Calculated properties

AgCu3 (space group C2/m, #12), +2.4% (001) biaxial strain, out-of-plane dimension fixed; DFT (PBEsol); density of states within about 0.2 eV of the Fermi level: 0.309 states/eV per atom; mean Fermi velocity: 9.923 10⁵ m/s; energy relative to the unstrained cell: 13.62 meV/atom; mean in-plane stress, positive in tension: 6.744 GPa
TiTaGe2Si2 (space group F222); WC; density of states within about 0.2 eV of the Fermi level: 0.302 states/eV per atom
Ti3PbO (space group Cmcm), on the lattice of Zr3PbO; AM05; density of states within about 0.2 eV of the Fermi level: 1.123 states/eV per atom
PtSe6SnTi (space group P3m1, #156), uniaxial strain ε = +1% along [1-100]; r2SCAN+D3(BJ); density of states within about 0.2 eV of the Fermi level: 0.146 states/eV per atom; energy relative to the unstrained cell: 0.810 meV/atom; uniaxial stress, positive in tension: 1.132 GPa